{"compound": "CaMnF6", "space_group": "Fm-3m", "system": "(001) surface, 8.1 Å film", "method": "GGA-PBEsol", "surface energy [J/m2]": 0.26}
{"compound": "(010)-oriented Cu₂GeO₃ surface", "space_group": "Cc", "system": "10.6 Å thick film", "method": "r2SCAN+D3(BJ)", "surface energy [J/m2]": 0.87}
{"compound": "(112̄0)-oriented ordered Ga₀.₇₅Al₀.₂₅P₀.₂₅Sb₀.₇₅ surface", "space_group": "P3m1", "system": "10.5 Å thick film", "method": "r²SCAN", "surface energy [J/m2]": 0.47}
{"compound": "Rb5Cl4I", "space_group": "I4/mmm", "system": "(110) surface, 10.1 Å film", "method": "vdW-DF-cx", "remark": "doubtful: it includes the strain energy of another functional's geometry", "surface energy [J/m2]": 0.16}
{"compound": "(110)-oriented ZnAgAuPt surface", "space_group": "P4mm", "system": "4.1 Å thick film", "method": "HSE", "remark": "doubtful: it includes the strain energy of another functional's geometry", "surface energy [J/m2]": 1.22}
{"compound": "(110)-oriented MnTi₂Zr surface", "space_group": "P4/mmm", "system": "6.4 Å thick film", "method": "r²SCAN", "surface energy [J/m2]": 2.04}
{"compound": "(100)-oriented AgBaF₅ surface", "space_group": "P1̄", "system": "8.3 Å thick film", "method": "HISS", "remark": "doubtful: it includes the strain energy of another functional's geometry", "surface energy [J/m2]": 0.34}
{"compound": "(100)-oriented RhCaAsF surface", "space_group": "P4/nmm", "system": "10.0 Å thick film", "method": "PET-MAD-S 1.6 (machine-learned potential)", "surface energy [J/m2]": 0.95}
{"compound": "(010)-oriented TiRb₂F₅ surface", "space_group": "Immm", "system": "15.8 Å thick film", "method": "r²SCAN", "surface energy [J/m2]": 0.50}
{"compound": "(112̄0)-oriented NiCo₃Ir surface", "space_group": "R3m", "system": "7.7 Å thick film", "method": "GGA-PBEsol", "surface energy [J/m2]": 2.71}
{"compound": "Ti5ZnGa2", "space_group": "I4/mmm", "system": "(100) surface, 6.0 Å film", "method": "GGA-PBEsol", "surface energy [J/m2]": 1.94}
{"compound": "(100)-oriented Au₃Yb surface", "space_group": "Pmmn", "system": "9.9 Å thick film", "method": "GGA-PBEsol", "surface energy [J/m2]": 0.95}
{"compound": "(001)-oriented InCu₂ surface", "space_group": "Cmcm", "system": "6.4 Å thick film", "method": "BEEF-vdW", "remark": "doubtful: it includes the strain energy of another functional's geometry", "surface energy [J/m2]": 0.72}
{"compound": "(010)-oriented Al₅Zn₂Sr surface", "space_group": "Immm", "system": "14.6 Å thick film", "method": "GGA-PBEsol", "surface energy [J/m2]": 0.94}
{"compound": "(110)-oriented Zn₃Hf₅ surface", "space_group": "P4/mmm", "system": "9.0 Å thick film", "method": "MACE-MPA-0 (machine-learned potential)", "surface energy [J/m2]": 1.66}
{"compound": "VRuAg2", "space_group": "P4/nmm", "system": "(101) surface, 8.6 Å film", "method": "PET-OMAD-S (machine-learned potential)", "surface energy [J/m2]": 1.94}
{"compound": "(001)-oriented Pb₃S₂I₂ surface", "space_group": "C2/m", "system": "16.2 Å thick film", "method": "r²SCAN", "surface energy [J/m2]": 0.06}
{"compound": "TiZnGa", "space_group": "P-6m2", "system": "(11-20) surface, 16.7 Å film", "method": "GGA-PBEsol", "surface energy [J/m2]": 1.62}
{"compound": "(010)-oriented Ga₂In₂N₃As surface", "space_group": "Cm", "system": "3.4 Å thick film", "method": "HSE", "remark": "doubtful: it includes the strain energy of another functional's geometry", "surface energy [J/m2]": 0.40}
{"compound": "Ir2CoPt", "space_group": "P4mm", "system": "(110) surface, 3.8 Å film", "method": "PET-OMat-S (machine-learned potential)", "surface energy [J/m2]": 2.48}
{"compound": "(010)-oriented RuTa₅ surface", "space_group": "Cmmm", "system": "20.5 Å thick film", "method": "DFT-LDA", "remark": "doubtful: it includes the strain energy of another functional's geometry", "surface energy [J/m2]": 3.21}
{"compound": "La3Ag4Sn2Ge2", "space_group": "C2/m", "system": "(110) surface, 19.4 Å film", "method": "r²SCAN", "surface energy [J/m2]": 1.05}
{"compound": "(112̄0)-oriented AgSr₂O₂Br surface", "space_group": "R3̄m", "system": "8.0 Å thick film", "method": "optB86b-vdW", "remark": "doubtful: it includes the strain energy of another functional's geometry", "surface energy [J/m2]": 0.76}
{"compound": "(010)-oriented HfFe₂Si₂ surface", "space_group": "Pbcm", "system": "3.5 Å thick film", "method": "GGA-PBEsol", "surface energy [J/m2]": 2.64}